- InAl₄N₅ (Imm2), neutral In-site vacancy (V_In), 50-atom cell: r²SCAN+D4 net spin moment of the cell 3 μB, largest spin moment on one atom 0.621 μB
- Mg₆ZrS₈ (I4/mmm), S-site P (P_S) (6-fold site), 1 in 16: r2SCAN (remark: doubtful) net spin moment of the cell 0.333 μB, largest spin moment on one atom 0.108 μB
- Gd3SbO3 (C2/m), Ba substituting for Gd (site 2 of 3), 16.7% Ba: HSE06 (remark: not the ground state) net spin moment of the cell 34.8 μB, largest spin moment on one atom 6.927 μB
- YSiO (R3̄m), neutral Si-site vacancy (V_Si), 24-atom cell: HLE17 (remark: doubtful) net spin moment of the cell 0.222 μB, largest spin moment on one atom 0.016 μB
- palmierite-type Sr₃V₂O₈, vanadium-site Ga (Ga_V), 1 in 4: r2SCAN net spin moment of the cell 2 μB, largest spin moment on one atom 0.498 μB
- CuAsO₄ (C2/c), neutral Cu-on-As antisite defect (Cu_As), 36-atom cell: PBEsol net spin moment of the cell 4 μB, largest spin moment on one atom 0.928 μB
- Ca₂TeCl₂ (P3̄m1), Te-site Sb (Sb_Te), 1 in 6: HLE17 (remark: doubtful) net spin moment of the cell 1.001 μB
- W₃MoS₅Te₃ (Pm), S-site Cl (Cl_S) (site 4 of 5), 1 in 10: r²SCAN+D3(BJ)-ATM (remark: doubtful) net spin moment of the cell 0.385 μB, largest spin moment on one atom 0.124 μB
- Sc₄CdZnO₈ (F4̄3m), neutral Sc-site vacancy (V_Sc), 28-atom cell: PBEsol+SOC net spin moment of the cell 2.998 μB, largest spin moment on one atom 0.430 μB, largest orbital moment on one atom, in size 0.004 μB
- In3Se2S (P3m1), P substituting for Se (site 1 of 4), 1 in 12: r²SCAN+D3(BJ) net spin moment of the cell 1 μB, largest spin moment on one atom 0.272 μB
- In4GaAl2P7 (Imm2), neutral Al vacancy (site 1 of 2), 28-atom cell: r²SCAN+rVV10 net spin moment of the cell 1 μB, largest spin moment on one atom 0.200 μB
- MgCd₅S₆ (R3), S-site Sb (Sb_S) (site 4 of 4), 16.7% Sb: r2SCAN net spin moment of the cell 1 μB, largest spin moment on one atom 0.328 μB
- pyrochlore-type In₂Si₂O₇, In-site Co (Co_In), 1 in 8: PBEsol net spin moment of the cell 4 μB, largest spin moment on one atom 2.785 μB
- Ca₆S₅ (C2/m), S-site Sb (Sb_S) (site 3 of 3), 1 in 15: LDA net spin moment of the cell 0.996 μB, largest spin moment on one atom 0.136 μB
- geikielite (MgTiO₃) (R3̄), Ti-site Na (Na_Ti), 1 in 8: HLE17 net spin moment of the cell 3 μB, largest spin moment on one atom 0.639 μB
- wolframite NiWO₄, W-site Sb (Sb_W), 25% Sb: vdW-DF-C09 (remark: not the ground state) net spin moment of the cell 7.022 μB, largest spin moment on one atom 1.513 μB
- AgHg₂InTe₄ (I4̄2m), Te-site Bi (Bi_Te), 1 in 16: GAM (remark: doubtful) net spin moment of the cell 0.489 μB, largest spin moment on one atom 0.078 μB
- SrCa₂LaIr (P2/m), Ir-site Fe (Fe_Ir), 1 in 6: vdW-DF-cx (remark: doubtful) net spin moment of the cell 1.67 μB
- Sc₂Ga₃Al₃N₈ (Pm), neutral N-site vacancy (V_N) (next to 1 Al and 3 Sc), 32-atom cell: PBEsol (remark: doubtful: two programs disagree under PBEsol) net spin moment of the cell 0.999 μB
- MgAl2O4 (Cmcm), As substituting for O (next to 4 Al), 1 in 40: r²SCAN+D3(BJ)-ATM net spin moment of the cell 1 μB, largest spin moment on one atom 0.376 μB
- scheelite-type CaMoO4 (I41/a), Ni substituting for Mo, 1 in 4: PBEsol+SOC net spin moment of the cell 3.972 μB, largest spin moment on one atom 1.373 μB, largest orbital moment on one atom, in size 0.007 μB
- NpSbSe (P4/nmm), Se-site I (I_Se), 1 in 8: HSE06 net spin moment of the cell 31.53 μB, largest spin moment on one atom 3.752 μB
- cubic BAs (F4̄3m), B-site Pd (Pd_B), 1 in 27: AM05 (remark: doubtful) net spin moment of the cell 0.054 μB, largest spin moment on one atom 0.012 μB
- orthorhombic perovskite KNbO₃, neutral F in an interstitial position (Fᵢ), 30-atom cell: r²SCAN+D3(BJ) net spin moment of the cell 1 μB, largest spin moment on one atom 0.531 μB
- K₂NiPbN₆O₁₂ (Fm3̄), neutral N-site vacancy (V_N), 44-atom cell: r²SCAN+rVV10 net spin moment of the cell 5 μB, largest spin moment on one atom 1.519 μB
- KInTe₂ (I4/mcm), neutral K-site vacancy (V_K), 32-atom cell: mBEEF (remark: doubtful) net spin moment of the cell 0.924 μB
- CsRbIn₂O₂ (Cm), neutral H in an interstitial position (Hᵢ), 36-atom cell: PBEsol+D3 net spin moment of the cell 1 μB, largest spin moment on one atom 0.331 μB
- Tl₂PbHfSe₄ (C2/c), neutral Pb-on-Tl antisite defect (Pb_Tl), 32-atom cell: r2SCAN (remark: doubtful: the moment doesn't fit the electron count, so bands are partly filled on this k-mesh) net spin moment of the cell 0.889 μB, largest spin moment on one atom 0.215 μB
- MgCd₅STe₅ (P3m1), neutral Cd-site vacancy (V_Cd) (site 2 of 5), 36-atom cell: EV93 (remark: doubtful: the moment doesn't fit the electron count, so bands are partly filled on this k-mesh) net spin moment of the cell 1.094 μB, largest spin moment on one atom 0.175 μB
- Ca2VN3 (Cmc21), C substituting for N (4-fold site), 1 in 18: LDA net spin moment of the cell 1 μB, largest spin moment on one atom 0.515 μB
- fergusonite LaNbO4 (C2/c), Fe substituting for Nb, 1 in 4: LDA net spin moment of the cell 2.999 μB, largest spin moment on one atom 2.066 μB
- Cd₄GeSe₆ (Cc), Se-site Sb (Sb_Se) (site 1 of 6), 1 in 24: r²SCAN+rVV10 (remark: doubtful) net spin moment of the cell 0.333 μB, largest spin moment on one atom 0.087 μB